| crystal | space group | case | method | result |
|---|---|---|---|---|
| orthorhombic La2MgSi3Zn4 | C222, #21 | substitutional aluminum impurity at the silicon site (Al_Si) (4-fold site), 1-in-9 replacement | DFT (PBEsol) | lattice parameter along the a axis 5.945 Å; lattice parameter b 5.950 Å; c 10.63 Å; average nearest-neighbor distance at the 4-coordinate dopant site 2.610 Å; ΔV_atom/V_atom 0.715 % |
| orthorhombic Cu3SbTe4 | Fmm2, #42 | - | r2SCAN meta-GGA | lattice parameter along the a axis 8.590 Å; lattice parameter b 8.599 Å; c 12.09 Å; ρ 6.121 g cm⁻³; mean nearest-neighbour (NN) spacing 2.596 Å; average distance between Te and its 4 nearest neighbours 2.633 Å |